r2SCAN meta-GGA run on BaAgGa₆ in P4/mmm, #123, (1 0 0) surface finished: γ_surf = 0.8 J m-2
r2SCAN meta-GGA run on MgZn₃O₄ in P3m1, #156 finished: volumetric mass density = 4.99 g/cm3, signed distance to the hull of all other phases (positive above) = 27 meV per atom, cohesive energy E_c = 4.11 eV per atom
AMSET without the carriers' screening of phonons (r2SCAN's bands fitted to HSE06's, with spin-orbit coupling) run on CuZn₂AlTe₄ in I-42m, #121 finished: p-type carrier mobility at 600 K computed with AMSET = 43 cm2/V·s, AMSET power factor S²σ at optimal hole doping at 600 K = 17.3 μW/(cm K²), S (AMSET, p = 10¹⁹ cm⁻³, T = 600 K) = 370 μV K⁻¹, ZT_max (p-type, T = 600 K, κ_ph assumed) = 0.65, μ_h (AMSET, 600 K, second-best axis) = 43 cm2/V·s, Fröhlich scattering rate for holes in the pristine material at 600 K = 71.3 per ps
r2SCAN meta-GGA run on AgCu₂SbSe₄ in I-4, #82 finished: volumetric mass density = 5.78 g/cm3, signed distance to the hull of all other phases (positive above) = 27 meV per atom, cohesive energy E_c = 3.11 eV per atom, N(E_F) = 0.22 per eV per atom
an optimally tuned hybrid (PBE-based, with a spin-orbit correction) run on HgAuTeF in P21/m finished: calculated E_g,dir − E_g,fund (OT hybrid functional) = 0.28 eV
r2SCAN meta-GGA run on NdIrGe in Pnma, #62, (2 0 1) surface finished: γ_surf = 1.2 J m-2
DD-r2SCANH with spin-orbit coupling run on Ca₄Te₃S in P4/mmm, #123 finished: calculated E_gap = 2.5 eV
r2SCAN+rVV10 run on ThPd₅Ag₂ in I4/mmm, #139 finished: magnetic moment = 0.0 μB/atom
ensemble Monte Carlo (on r2SCAN's valleys corrected by HSE06, with an input set by hand) run on ThCu₂P₂ in P-3m1, #164, bands: hse06, direction: fastest, kelvin: 300, field: 100, length: 50, screening: 0.04 (remark: with an input chosen by hand) finished: electron drift mobility in the field direction from Monte Carlo simulation = 740 cm2/V·s
G0W0 from r2SCAN, before the exciton run on MgCd₃S₄ in P-43m, #215 finished: one-shot GW bandgap before subtracting the exciton binding energy = 3.07 eV
HSE06 hybrid DFT run on Cd₂MnTe₃ in P3m1, #156 finished: phonon mean free path at which the normalized cumulative κ_L reaches 0.5 (BTE with HSE06, T = 300 K) = 197.0 nm, HSE06-BTE ratio of four-phonon to total scattering for heat-conducting modes at T = 300 K = 23.6 %
r2SCAN+rVV10 run on Ga₃SiCN₃ in Pm, #6 finished: volume per atom = 11 A^3/atom